{"formula": "α-cristobalite SiO2(101) surface with 4.9 single silanol groups per nm²", "case": "band of the antisymmetric deformation of CH3 bonded to Si (6 modes per cell) at the reacting site before the step O-SiMe3* + AlMe2(OiPr) → O-AlMe(OiPr)* + SiMe4 (earlier: SiMe3(NMe2) binds at O-H and loses NMe2 as HNMe2), cell covering 1.6 square nanometres", "xc": "r2SCAN+rVV10", "remark": "such values missed their lab check in r2SCAN+rVV10", "lowest harmonic frequency in the band [1/cm]": 1434, "highest harmonic frequency in the band [1/cm]": 1465, "harmonic wavenumber ν̃ probed by a surface-normal electric field [1/cm]": 1460, "harmonic wavenumber for an electric field parallel to the surface [1/cm]": 1449}
{"formula": "bare Mo(110)", "case": "band of the symmetric stretch of H bonded to Mo and Si (mixed with the antisymmetric stretch of H bonded to Mo and Si; 2 modes per cell) at the reacting site before the step SiH3* → SiH2* + H* (earlier: SiH4 dissociates at its bond to H), 1.1 nm² cell", "xc": "r2SCAN+rVV10", "remark": "such values missed their lab check in r2SCAN+rVV10", "lowest harmonic frequency in the band [1/cm]": 1509, "highest harmonic frequency in the band [1/cm]": 1515}
{"formula": "H/Si(001)-(2×1) (fully covered apart from the reacting sites)", "case": "band of the bend of SiH bonded to Ge and two Si (2 modes per cell) at the reacting site after the step Ge2H6(g) → Ge2H5* + H* (at the two atoms of one dimer (bare Si and bare Ge)), cell covering 2.4 square nanometres", "xc": "r2SCAN+rVV10", "remark": "the product may have lower forms", "lowest harmonic frequency in the band [1/cm]": 611, "highest harmonic frequency in the band [1/cm]": 626}
{"formula": "Ir(111), with a quarter layer of O in fcc hollows (2×2)", "case": "band of the Pt-C stretch of CH3 bonded to Pt (2 modes per cell) at the reacting site after the step Pt(MeCp)Me3 → C9H15Pt* + H* (Pt(MeCp)Me3 dissociates at a C-H bond of the ring's methyl), 1.0 nm² cell", "xc": "r2SCAN+rVV10", "remark": "such values missed their lab check in r2SCAN+rVV10; the product may have lower forms", "lowest harmonic frequency in the band [1/cm]": 565, "highest harmonic frequency in the band [1/cm]": 581}
{"formula": "fully OH-covered Si-face 4H-SiC(0001) surface (one OH on each surface Si)", "case": "band of the Si-O stretch of OH bonded to Si (the lower in wavenumber of 2 such; 3 modes per cell) at the reacting site after the step O-H* + Hf(NMe2)4 → O-Hf(NMe2)3* + HNMe2, cell covering 1.0 square nanometres", "xc": "r2SCAN+rVV10", "remark": "an idealized termination; the product may have lower forms", "lowest harmonic frequency in the band [1/cm]": 843, "highest harmonic frequency in the band [1/cm]": 871}
{"formula": "Si0.5Ge0.5(100)-(2×1):H (one H bonded to each dimer atom)", "case": "band of the symmetric C-H stretch of CH3 bonded to N (2 modes per cell) at the reacting site after the step Si-H* + Hf(NEtMe)4 → Si-Hf(NEtMe)3* + HNEtMe, cell covering 1.2 square nanometres", "xc": "r2SCAN+rVV10", "remark": "one random arrangement of the alloy; the product may have lower forms", "lowest harmonic frequency in the band [1/cm]": 2912, "highest harmonic frequency in the band [1/cm]": 2933, "harmonic wavenumber ν̃ probed by a surface-normal electric field [1/cm]": 2913, "harmonic wavenumber for an electric field parallel to the surface [1/cm]": 2927}
{"formula": "a-InGaZnO4 (6.9 OH/nm²)", "case": "band of the Ga-O stretch of OH bonded to Ga (mixed with the Al-C stretch of CH3 bonded to Al; the higher in wavenumber of 2 such; 2 modes per cell) at the reacting site after the step O-H* + O-AlMe2* → (O)2AlMe* + CH4 (earlier: AlMe3 monomer binds at O-H and loses Me as CH4), cell covering 1.2 square nanometres", "xc": "r2SCAN+rVV10", "remark": "such values missed their lab check in r2SCAN+rVV10; one small patch, and a learned potential made the glass; noisy force constants; the product may have lower forms", "lowest harmonic frequency in the band [1/cm]": 693, "highest harmonic frequency in the band [1/cm]": 705, "harmonic wavenumber ν̃ probed by a surface-normal electric field [1/cm]": 702, "harmonic wavenumber for an electric field parallel to the surface [1/cm]": 695}
{"formula": "bare InP(110)", "case": "band of the rock of CH3 bonded to N (the lower in wavenumber of 2 such; 3 modes per cell) at the reacting site after the step SiMe3(NMe2) → SiMe3* + NMe2*, 1.5 nm² cell", "xc": "r2SCAN+rVV10", "remark": "the product may have lower forms", "lowest harmonic frequency in the band [1/cm]": 1072, "highest harmonic frequency in the band [1/cm]": 1139}
{"formula": "Ru(0001) with 0.25 ML of O in hcp hollows, (2×2)", "case": "band of the Ru-O stretch of O bonded to C and three Ru (2 modes per cell) at the reacting site after the step MeOH → OMe* + H* (MeOH dissociates at a bond to H), cell covering 1.0 square nanometres", "xc": "r2SCAN+rVV10", "remark": "such values missed their lab check in r2SCAN+rVV10; the product may have lower forms", "lowest harmonic frequency in the band [1/cm]": 332, "highest harmonic frequency in the band [1/cm]": 341}
{"formula": "bare Cu(111)", "case": "band of the antisymmetric deformation of CH3 bonded to N (the higher in wavenumber of 2 such; 2 modes per cell) at the reacting site after the step SiMe3(NMe2) → SiMe3* + NMe2*, 0.9 nm² cell", "xc": "r2SCAN+rVV10", "remark": "such values missed their lab check in r2SCAN+rVV10; the product may have lower forms", "lowest harmonic frequency in the band [1/cm]": 1470, "highest harmonic frequency in the band [1/cm]": 1485}